Computed values

r2SCAN molecular dynamics predicts that one impact of a neutral 25 eV Ar atom on α-quartz SiO₂(0001) with 9.7 geminal silanols per nm² plus 2.8 HCl per nm² (along the surface normal, aiming point 0.1 Å from the uppermost Si atom, trajectory missing H 1.2 Å above the top by 1.83 Å and H 0.7 Å above the top by 1.46 Å, 0 K slab, depth d > 0 below the host's highest atom, d < 0 above it) (remark: one trajectory, not a mean) has a depth z of the projectile 1.2 fs into the simulation of -4.96 Å, a depth z of the projectile 7.1 fs into the simulation of -4.31 Å, a depth z of the projectile 13 fs into the simulation of -3.66 Å, a depth z of the projectile 19 fs into the simulation of -3.02 Å, a depth z of the projectile 25 fs into the simulation of -2.37 Å and a depth z of the projectile 31.1 fs into the simulation of -1.74 Å.

r2SCAN molecular dynamics gives one impact of a neutral 50 eV Xe atom on bare silicon (100) with p(2×2) dimer buckling (projectile launched perpendicular to the surface, aimed to miss top-layer silicon by 1.79 Å and silicon 1.4 Å deep by 0.84 Å, 0 K substrate, depths taken from the highest host atom, negative above it) (remark: one trajectory, not a mean) a depth z of the projectile 48.9 fs into the simulation of 0.14 Å, a depth z of the projectile 175 fs into the simulation of 4.51 Å, a depth z of the projectile 457 fs into the simulation of 3.41 Å, a depth z of the projectile 751 fs into the simulation of 1.27 Å and a depth z of the projectile 1045 fs into the simulation of -1.48 Å.